First-principles data

When Mo_Al near the a-Al2O3/a-InGa3Zn2O8 interface (a-InGa3Zn2O8 side, 0.0 Å from interface 1, site with 5 O nearest neighbors) is calculated with HSE06 (remark: one site in one model; this method missed its lab check), the isotropic Mo-95 hyperfine coupling of the atom with the most spin (charge state +1) is 71.0 MHz.